Calculated properties

Crystal	Space group	Case	Functional	Remark	Result
Co₆W₃Ta	P1	-	PET-OMat-S (machine-learned potential)	-	energy of formation 0.02 eV/atom
NiVGe(110)	Pnma	9.3 Å slab	GAM	-	density of states within about 0.2 eV of the Fermi level 1.020 states/eV per atom
NiAu4Cu5	P4/mmm	(110) surface, 6.2 Å film	AM05	-	work function 4.88 eV
ordered W₀.₇₅Mo₀.₂₅C(11-20)	P-6m2	5.8 Å slab	rev-vdW-DF2	-	density of states within about 0.2 eV of the Fermi level 0.579 states/eV per atom
GaZr₂N	P6₃/mmc	Nb_Zr defect, site fraction 1/16	r²SCAN+SOC	-	density of states within about 0.4 eV of the Fermi level 0.364 states/eV per atom
PbMnTeO₆(11-20)	P312	10.2 Å slab	DFT-r2SCAN	not the ground state	largest spin moment on one atom 2.603 μB
Mg₄BC	P3m1	-	DFT-HSE06	-	density of states within about 0.4 eV of the Fermi level 0.244 states/eV per atom
Ga₄NiPd₂Ca	R-3m	Cu_Pd defect, site fraction 1/8	DFT-PBEsol	-	density of states within about 0.4 eV of the Fermi level 0.391 states/eV per atom
RuTiO₄(001)	P2₁/c	7.3 Å slab	DFT-PBEsol	-	work function 5.40 eV
Pb₇S₅Se₂(110)	P-1	8.2 Å slab	LAK	-	electron affinity 3.38 eV
Ir₂CaGe₂	I4/mmm	neutral V_Ca defect, 25-atom simulation cell, with respect to the elemental phases	DFT-HSE06	doubtful: it includes the strain energy of another functional's geometry	defect formation energy 3.42 eV
Fe2NiTe2	Ibam	sheet, 2 layers	r²SCAN+D3(BJ)	-	work function 4.29 eV